Calculated properties

w-AlN, aluminum vacancy defect next to an yttrium-for-aluminum substitution, charge -1, spin 1, about Cs symmetry, nucleus: N with 2 Al at 1.78 to 1.79 Å and 1 Y at 2.10 Å, 3.16 Å from the atom with the most spin by r2SCAN on HSE06 geometries (remark: in a test radical the isotropic part was over 25% off the all-electron value) => ¹⁴N Fermi contact hyperfine constant 14.3 MHz, axial part b of the ¹⁴N hyperfine interaction (A∥ = a_iso + 2b) 6.15 MHz
Gd-doped antipolar orthorhombic Pbca HfO2 with 12.5% Gd on the cation sites and 3.12% charge-compensating O vacancies on the O sites, clamped to the polar phase's (001) plane at 0% biaxial strain, in its own lowest orientation, one quasi-random Hf28Gd4O62 cell by r2SCAN (remark: not checked against measurements) => short lattice constant of the pseudocubic cell 5.077 Å, intermediate pseudocubic lattice constant 5.126 Å, maximum pseudocubic lattice parameter 5.274 Å
(0001)-oriented α-Al2O3 with a hydroxylated surface, 15.3 bridge-bonded OH per nm², reaction O-H* + Ga2Cl6 → O-Ga2Cl5* + HCl (first ligand exchange), 1.37 nm² cell by r2SCAN+rVV10 => net charge of the reacting H atom from Bader analysis of the transition state 0.47 e, net charge of the reacting Ga atom from Bader analysis of the transition state 1.85 e
amorphous ternary oxide containing indium and zinc in a mole ratio of 1 to 1, O atom (bonded to 2 In and 1 Zn; to 3 In and 1 Zn without the defect; 3.70 Å from the defect) at an O vacancy with one H 3.6 Å away (charge -1; as H on metal; the missing O was bonded to 1 In and 3 Zn; the metals nearest to the vacant site are In at 2.0 Å, Zn at 2.1 Å, In at 2.4 Å, In at 2.6 Å and Zn at 3.1 Å) by r2SCAN (remark: not checked against measurements; a learned potential made the glass; it may ionize in a larger cell; metals trap two of the electrons, and in HSE06 such forms are almost never as stable as charge +1; without the cell's charged background, about 0.2 eV higher per unit of positive charge; with the core hole its sign may differ) => initial-state O 1s core-level binding energy shift relative to the O average in the defect-free film 0.04 eV, change in the atom's initial-state O 1s binding energy on introducing the defect -0.16 eV
the gas-phase ion-pair formation e⁻ + MoCp(NH2)2 → Mo(NH2)2⁺ + Cp⁻ + e⁻ by CCSD(T)//ωB97X-D3(BJ) (remark: not checked against measurements; a ground state's spin is unsure) => thermochemical threshold Eth(0 K) 8.59 eV
an adatom of F on the Se face on free-standing monolayer WSSe (Janus 2H) by r2SCAN+rVV10 => favoured charge state q for EF in the middle of the gap -1 e
one O atom on free-standing monolayer h-BN with a Stone–Wales defect, the relaxed defect's two sides differ, and one is called the upper, at its deepest site by HSE06-D3(BJ) on r2SCAN+rVV10 geometries (remark: bonds of the sheet break open; new bonds form within the sheet; the atom heals the defect) => computed Γ-point band gap (72-atom sheet supercell) 4.94 eV
tetragonal SrTiO3 [I4/mcm], Re on Ti's site, charge +2, spin 1/2, about C1 symmetry, nucleus: O with 1 Re at 1.84 Å, 1 Ti at 2.18 Å and 2 Sr at 2.75 Å, 1.84 Å from the atom with the most spin by PBEsol on HSE06 geometries (remark: some of the distortion may be the host's own) => ¹⁷O Fermi contact term 0.78 MHz, anisotropic part b of the ¹⁷O hyperfine interaction (A∥ = a_iso + 2b) -1.18 MHz, ¹⁷O CQ -0.48 MHz, net spin within the atom's Voronoi cell -0.009 electrons
beta-Si3N4, carbon-for-silicon substitution, net spin 1 μB at charge +1 and 0 μB at charge 0 by HSE06 + one-dimensional multiphonon theory (remark: one vibration describes it poorly; from an extrapolated curve; such values missed their lab check badly, and real capture can be far faster) => hole capture cross section by direct multiphonon emission at 300 K for the defect in charge state 0 1.8e-19 cm², hole capture cross section by direct multiphonon emission at 150 K for the defect in charge state 0 4.6e-23 cm², hole capture cross section by direct multiphonon emission at 450 K for the defect in charge state 0 4.1e-18 cm², hole trapping coefficient at 300 K via direct multiphonon emission, trap charge state 0 prior to capture 2e-12 cm³/s, Ea of the hole-capture cross-section σp(T) around 300 K (initial charge state q = 0) 0.24 eV
metal-insulator-metal stack (monoclinic HfO2(001), Ti3AlC(001) electrodes), O atom (bonded to 3 Hf at 2.06 to 2.36 Å and 1 Ti at 2.26 Å; 3.9 Å from the defect's centre; 3.1 Å into the monoclinic HfO2(001) from the electrode's outer plane) at Cl on C's site (0.8 Å into the electrode from the electrode's outer plane) in a stack by r2SCAN ΔSCF (remark: atoms' shifts narrowly missed their lab check; one small model of the interface; includes a wider rearrangement of the stack; the stack's own moments are left out; the shift's zero is unsure by a few tenths of an eV) => O 1s BE shift (zero at the mean line of defect-free monoclinic HfO2(001), 3–5.5 Å from the metal) -0.15 eV
diamond cubic Si [Fd-3m], Au on Si's site next to interstitial Li, charge 0, spin 1, about C3v symmetry, nucleus: Si with 3 Si at 2.33 Å and 1 Au at 2.36 Å, 2.36 Å from the atom with the most spin by PBEsol on HSE06 geometries (remark: the ground state is unsure; rough, as it's sensitive to the k-mesh; the isotropic part lacks core polarization) => ²⁹Si a_iso 8.89 MHz, anisotropic ²⁹Si hyperfine constant b (A∥ = a + 2b) 0.69 MHz
HfZrO4 [Pc, No. 7], strontium-for-hafnium substitution next to a silicon-for-hafnium substitution, polar orthorhombic phase, Hf and Zr in alternate (001) planes, charge -1, spin 1/2, about C1 symmetry, nucleus: Si with 4 O at 1.66 to 1.68 Å, part of the defect, 3.02 Å from the atom with the most spin by DD-PBE0 on HSE06 geometries (remark: this charge is never the stable one) => net spin within the atom's Voronoi cell -0.002 electrons
reaction AlH3(N(CH3)3)* → AlH3* + N(CH3)3* on Al-terminated RuAl(100) precovered with 5.6 Cl per nm², 1.07 nm² cell by RPBE//rev-vdW-DF2 (remark: the search may have missed a lower arrangement of the layer; no saddle, and the path may rise further) => barrier along the proposed path, relative to the adsorbed reactant 0.87 eV, energy of the highest point on the proposed path relative to the gas-phase reactant -1.15 eV
interstitial C at the Si-terminated NiSi2(111)/N-terminated TiN(111) coincidence interface, one solute atom per 0.88 nm², matched at 7:12 surface cells, rotated by 10.9°, TiN strained by -2.8% and -2.8% by RPBE (remark: not checked against measurements; an idealized interface, with no sites tried inside the TiN) => E_seg,min (bulk interstitial reference in NiSi2, negative = bound) -2.14 eV
bare Ru(0001) slab, surface Ru atom (bonded to H and 9 Ru; level with the adsorbate-free surface's top heavy atom; one of 3 alike) beside intact adsorbed Hf(OtBu)4, coverage 0.63 per nm² by r2SCAN ΔSCF on r2SCAN+rVV10 geometries (remark: its lab check passed, but had no case like this) => binding energy of the Ru 3d5/2 photoemission line (zero at the Fermi level, calibrated using one measured line) 279.63 eV, XPS chemical shift of Ru 3d5/2 from the substrate component -0.37 eV, initial-state contribution to the Ru 3d5/2 core-level shift relative to the substrate peak -0.30 eV, core-hole screening contribution to the Ru 3d5/2 BE shift relative to the substrate signal -0.07 eV
α-quartz GeO2, hafnium-for-germanium substitution next to a fluorine-for-oxygen substitution, in its lowest form at each charge by HSE06 (remark: not checked against measurements) => relaxation volume at charge +1, Fermi level at the top of the valence band 13.0 Å3, relaxation volume of the defect with charge +1, electron chemical potential at the CBM 21.9 Å3, formation energy shift per percent of tensile biaxial (001) strain, q = +1, at EF = EV -31 meV/%, strain derivative of the defect formation energy for uniaxial stress along [100] (tensile strain positive), charge state +1, EF at the VBM, minimum over defect orientations -36 meV/%, strain coefficient of the formation energy (tension positive) for uniaxial loading along [100] with free lateral relaxation, most positive over orientations, charge +1, Fermi level at EV 36 meV/%
cubic Y2O3 [Ia-3, No. 206], oxygen vacancy defect next to a hafnium-for-yttrium substitution, charge -1, on the Y site with 6 O at 2.25 to 2.33 Å by r2SCAN (remark: such values missed their lab check) => O 1s binding energy shift relative to defect-free bulk in the initial-state approximation (single atom 6.5 Å from the defect centre) -0.35 eV
the gas-phase protolysis SiHCl3 + CH3CH2OH → SiHCl2OCH2CH3 + HCl by CCSD(T)//ωB97X-D3(BJ) => reaction enthalpy ΔHr (298 K) -31.2 kJ mol⁻¹
W [Im-3m, No. 229], magnesium atoms randomly occupying tungsten lattice sites, 3.0 per 100 lattice sites, atoms at rest, averaged over directions by PBEsol + Kubo-Greenwood (remark: spin-orbit coupling, which is left out, would probably raise it) => residual (zero-temperature) resistivity 20.2 uOhm cm, residual resistivity per unit defect concentration 6.7 μΩ cm per % of sites
gas-phase conversion of Ta(N(CH3)2)5 to Ta(N(CH3)2)4(SiHCl2) by SiH2Cl2 with elimination of HN(CH3)2 by ωB97X-D3(BJ) => singlet TS entropy with respect to the isolated reactants (step 1 of 2, 298 K, 1 bar) -164.0 J/(mol K), ΔZPE‡ relative to separated reactants (singlet path, step 1 of 2) -2.3 kJ mol⁻¹
beta-Ga2O3 [C2/m, No. 12], iridium-for-gallium substitution, charge +1, spin 1/2, on the Ga site with 6 O at a mean 2.00 Å, about Cs symmetry, nucleus: Ga with 6 O at 1.92 to 2.10 Å, 3.1 Å from the atom with the most spin, mean of 2 alike by HSE06 => CQ(⁶⁹Ga) 11.7 MHz, η_EFG 0.14, net spin within the atom's Voronoi cell -0.001 electrons
H-covered GaAs(110) at a coverage of 11.8 H atoms/nm², starting from the clean surface, removal of one surface atom as GaH3(g), 1.35 nm² cell by rev-vdW-DF2//r2SCAN+rVV10 (remark: not checked against measurements; a rebuilt layer, which a real surface needn't reach; an upper bound) => E_rem, lowest value among the sites found, any ligands sourced from the surface 2.27 eV
amorphous InGaZnO4, interstitial H (charge 0; as H on metal; nearest metals Zn at 1.7 Å, In at 2.2 Å, Ga at 2.7 Å, Ga at 3.1 Å and Ga at 3.2 Å) by HSE06 (remark: not checked against measurements; a learned potential made the glass; the structure isn't a minimum in HSE06) => energy relative to the mean of the two neighbouring charge states, positive if this form is never stable, counting only the hydride at -1 2.47 eV
Mo-site Bi in amorphous Mo2C, mean over sites by RPBE on r2SCAN geometries (remark: not checked against measurements; a learned potential made the glass; some hops differ from the host atom's; sites were chosen for an easy hop of the host's atom) => binding energy to a neighboring Mo vacancy (positive = attractive) 0.94 eV